Calculated properties

r²SCAN gives NaAgGa2O4 in I-4 a calculated bandgap energy of 1.29 eV. time-dependent r2SCAN predicts that triclinic Cu1 Fe2 O12 V3 in P-1, no. 2 has a main peak position of the TDDFT energy-loss function of 23.2 eV. HSE predicts that AgMg2AlS4 in I-42m has a volume of 22.1 Å^3/atom. r²SCAN gives tetragonal Mn1 Pd6 Tl1 in I4mm, no. 107 (remark: the magnetic order is undecided) a max. atomic moment of 4.21 μ_B, a volume magnetization μ_0M of 0.47 T, a magnitude of the spin polarisation P at the Fermi energy of 46 % and a min(E_non-FM) − E_FM of 1 meV per magnetic atom. r2SCAN+rVV10 predicts that a monoclinic Dy2O3(40-1) slab has a surface energy of 1.46 J/m². r²SCAN predicts that monoclinic Co1 Sc3 Si3 in C2/m, no. 12 has a formation energy of -0.84 eV atom⁻¹. r²SCAN predicts that beta-SrCN2 in R-3m has a calculated bandgap energy of 3.55 eV. HSE06, with r2SCAN's spin-orbit correction gives rhombohedral Ge3 Ir2 Te3 in R-3, no. 148 a calculated photodiode E_g of 1.24 eV. r²SCAN predicts that InSbTe2 in R3m has a mass density of 5.98 g/cm^3, an E_compound − E_competing phases of 146 meV atom⁻¹ and a cohesive energy E_c of 2.53 eV atom⁻¹. r2SCAN+rVV10 predicts that a triclinic Ge2 Pd13(131) slab in P-1, no. 2 has a surface energy of 1.82 J/m². r2SCAN+rVV10, for the best-conducting or the mean polarisation gives tetragonal Sn3 Te1 in P4/mmm, no. 123 a lowest plasmon energy (best-conducting or mean polarization) of 14.58 eV. r2SCAN+rVV10 predicts that a rhombohedral P1 Te2 Ti2(0001) slab in R-3m, no. 166 has a workfunction of 5.09 eV. r²SCAN gives a tetragonal Mg1 Sc2 Si2(201) slab in P4/mbm, no. 127 a surface energy of 1.40 J/m². r²SCAN gives tetragonal Ir2 La1 Zn2 in P4/mmm, no. 123 a net spin moment of 0.00 μ_B/atom. r²SCAN predicts that orthorhombic Be2 Ni1 in Fddd, no. 70 has a r2SCAN resistivity of a square wire of width 8 nm at 300 K, including any spin-orbit correction of 17.9 μΩ-cm, a Drude relaxation time at 300 K (r2SCAN, with any spin-orbit correction) of 18.6 fs, an electrical resistivity due to phonon scattering at 77 K in the Ziman approximation, using r2SCAN with any correction for spin-orbit interaction of 0.88 μΩ-cm, a plasma frequency (r2SCAN, with any SOC correction) of 5.06 eV, a relative increase in electron-phonon resistivity with temperature at 300 K in r²SCAN (spin-orbit correction included, if any) of 0.459 % per K and a maximum-to-minimum directional resistivity ratio from r2SCAN with any spin-orbit coupling correction of 2.43. r2SCAN+D4 gives 1T-HfS2 in P-3m1, no. 164 a volume of 22.8 Å^3/atom. a model fitted to full electron-phonon transport (PBEsol, on bands fitted to HSE06's, with spin-orbit coupling) gives zincblende MgTe a maximum power factor S²σ with holes as carriers of 7 μW/(cm K²). HSE predicts that orthorhombic Al1 La4 Li1 O8 in Cmmm, no. 65 has a calculated bandgap energy of 3.72 eV. HSE predicts that triclinic Al1 Cu2 In1 S2 Se2 in P1, no. 1 has a κ_ph(300 K) along a from HSE06 Boltzmann transport calculations of 5.46 W/m·K, a lattice contribution to the thermal conductivity along b at 300 K (Boltzmann transport, HSE06 hybrid functional) of 5.67 W/m·K, a c-axis lattice thermal conductivity at 300 K from the Boltzmann transport equation with HSE06 of 5.58 W/m·K, a cutoff MFP giving half of the total lattice thermal conductivity at 300 K by the BTE with the HSE06 hybrid functional of 191.8 nm, an isotopically pure mean κ_L at 300 K (HSE06, BTE) of 5.56 W/m·K and a HSE06-BTE ratio of four-phonon to total scattering for heat-conducting modes at T = 300 K of 13.1 %. r2SCAN+rVV10 gives Rh2InGe in P21/c a mass density of 9.70 g/cm^3, an E_compound − E_competing phases of 77 meV atom⁻¹, a cohesive energy E_c of 5.06 eV atom⁻¹ and an electronic DOS g(E_F) of 0.37 per eV per atom. an optimally tuned hybrid (PBE-based) predicts that monoclinic Sn2 Te5 in C2/m, no. 12 has an optimally tuned α_SR of 18.1 % and a spread of the Wannier function used for tuning of 4.89 Å². r2SCAN+DMFT at 600 K with a fixed double counting predicts that tetragonal Ni9 Tc7 in I4/mmm, no. 139 has a change in resistivity ρ on lowering the assumed scattering rate from Γ to Γ/10 of 76 %. r²SCAN predicts that the (010) surface of Sr2RuTaO6 in P21/c has a VBM depth below vacuum of 4.43 eV. PBEsol with the coupling to phonons, with spin-orbit coupling predicts that Ti2InN in P63/mmc has a γ (with SOC) of 7.21 mJ/(mol K²). r2SCAN+rVV10 gives TlSn4S8 in C2/m an ω_p (E ∥ a) of 2.74 eV, a b-axis plasma energy ħω_p of 2.75 eV, a c-axis plasma frequency of 1.82 eV and an ω_p (maximum over directions) of 2.75 eV. r²SCAN gives rhombohedral Al1 As1 Ga1 P1 in R3m, no. 160 (temperature: 300) a lattice contribution to the c-axis thermal conductivity at 300 K from Boltzmann transport theory at the r2SCAN level of 38.98 W/m·K. HSE gives PbHf(BO3)2 in R-3 a HSE06 BTE lattice thermal conductivity κ_L in the best-conducting direction at 300 K of 2.48 W/m·K. r2SCAN+rVV10 gives hexagonal B1 Li1 Si1 in P63mc, no. 186 a formation energy of -0.12 eV atom⁻¹. r2SCAN+D4 gives the (001) surface of ScGeTe4 in P-1 a VBM depth below vacuum of 5.18 eV. r²SCAN gives hexagonal As1 Cr1 in P63/mmc, no. 194 a calculated bandgap energy of 0.00 eV. In experiments on As1 Cr1 (MnP type, Pnma), the band gap is 0 eV (a metal, no gap). HSE06+D3 gives orthorhombic Bi2 Se3 in Pnma, no. 62 a calculated bandgap energy of 1.42 eV. When Bi2 Se3 (tetradymite, R-3m) is measured, the band gap is 0.27 eV (298 K). r2SCAN+rVV10 gives tetragonal Cu6 Nb1 Ta1 Te8 in P-4m2, no. 115 a κ_ph,a (300 K, r2SCAN BTE) of 4.97 W/m·K, a κ_L along b at 300 K (r2SCAN, phonon BTE) of 4.97 W/m·K, a lattice contribution to the c-axis thermal conductivity at 300 K from Boltzmann transport theory at the r2SCAN level of 5.02 W/m·K, a mean free path above which phonons carry half of the heat at 300 K (Boltzmann transport, r²SCAN) of 95.9 nm, an isotopically pure average lattice thermal conductivity at 300 K (r2SCAN, BTE) of 5.07 W/m·K and a Γ_4ph/Γ_total of heat-carrying phonons at 300 K (r2SCAN, BTE) of 8.4 %.